Calculated properties

According to r²SCAN, one F atom replacing one O atom in amorphous In-Ga oxide (In:Ga atomic ratio 1:1) (O site, first coordination shell in the undefected structure: 3 Ga at 1.85, 1.88, 2.04 Å) (remark: a learned potential made the glass; not checked against measurements; one site in one model; includes a lasting rearrangement of the glass) has a reaction energy of filling the O vacancy (negative if favourable) (from ½F2, charge 0 when empty and +1 when filled, Fermi level at the conduction band minimum) of -5.08 eV and a reaction energy of filling the O vacancy (negative if favourable) (from ½F2, charge +2 when empty and +1 when filled, Fermi level at the conduction band minimum) of -4.41 eV.
According to PBEsol ΔSCF on r2SCAN+rVV10 geometries, a Cl atom (bonded to Mo, and to Hf of the surface) of intact adsorbed MoO2Cl2 on hydroxylated monoclinic HfO2(-111), with 2.3 terminal OH and 2.3 bridging OH per nm² (coverage 0.76 per nm²) (remark: its lab check passed, but had no case like this) has a core-level Cl 2p3/2 binding energy (from the vacuum level of the adsorbate-free surface, calibrated to one measured line) of 203.75 eV.
According to PBEsol on r2SCAN+rVV10 geometries, Zr-substituted Ruddlesden-Popper Sr3Ti2O7 (2 Zr on Ti sites per 2 f.u.) (lowest arrangement found, stress-free, space group P21/m, the ideal Ruddlesden-Popper cell's axes a ≤ b) (remark: this method missed its lab check; its symmetry isn't settled) has an optical permittivity along a of 4.89, an optical permittivity along b of 4.89 and an optical permittivity along c of 4.77.
According to r2SCAN with HSE06 band edges, Br on Si's site in diamond cubic Si (Fd-3m) (remark: a charge may not be stable) has a zero phonon line (electron capture at charge +2) of 0.89 eV, a relaxation energy (electron capture at charge +2) of 0.05 eV and an emission width at 300 K (electron capture at charge +2) of 0.12 eV.
At the LC-ωPBE-D3(BJ)/SMD//B3LYP-D4 level, the silicon nitride wet-etch step in which aqueous HF with HCl breaks the Si-N bond of the model cluster Si(NHSiH3)3-NH2 (reactants plus 3 explicit H2O, preformed etchant complex conc. 1 M, associative mechanism) (remark: this method missed its lab check) shows a Gibbs energy of the reactant complex relative to the separated reactants (25 °C) of -33.9 kJ/mol, a Gibbs energy of the first transition state relative to the separated reactants (Si-F forms and H transfer, 25 °C) of -9.8 kJ/mol, a Gibbs energy of the first intermediate relative to the separated reactants (adduct, 25 °C) of -54.3 kJ/mol, a Gibbs energy of the second intermediate relative to the separated reactants (adduct, 25 °C) of -76.9 kJ/mol, a Gibbs energy of the third transition state relative to the separated reactants (Si-N breaks, 25 °C) of -34.2 kJ/mol and a Gibbs energy of the product complex relative to the separated reactants (25 °C) of -110.1 kJ/mol.
At the GGA-PBEsol level, a freestanding [110]-oriented nanowire, 1.31 nm in diameter, of cubic cobalt aluminide (Pm-3m) (48 atoms per unit cell, composition Al24Co24, T = 300 K, transport along the wire axis) (remark: not checked against measurements; the k-mesh may miscount a channel) shows a ballistic conductance (Fermi level shifted by -0.2 eV) of 7.83 G₀, a ballistic conductance (Fermi level shifted by -0.1 eV) of 6.23 G₀, a ballistic conductance (Fermi level shifted by +0.1 eV) of 8.43 G₀ and a ballistic conductance (Fermi level shifted by +0.2 eV) of 8.22 G₀.
According to one-shot HSE06 on r2SCAN+rVV10 orbitals and geometries, free-standing α-Al2O3 in the corundum structure (R-3c, (0001) slab, thickness = 8 cation layers) (indexed with a = 4.8 Å, b = 4.8 Å, c = 13.0 Å, no adsorbates) (remark: this method missed its lab check; the k-mesh can miss a band edge) has an ionisation energy (from the bulk band edge, mean of both faces) of 7.58 eV.
According to RPBE//r2SCAN+rVV10, a full inhibitor layer of (dimethylamino)trimethylsilane (bound by SiMe3(NMe2) → SiC5H14N* + ½ H2) on bare (100) face of copper (surface cell area 1.01 nm², 2.0 molecules nm⁻²) (remark: r2SCAN+rVV10 missed its lab check on layers' densities and losses; the full layer is unfavourable at 200 °C and 100 Pa) has a mean reaction energy per molecule of 1.70 eV and a reaction energy of putting back the most weakly held molecule of 1.90 eV.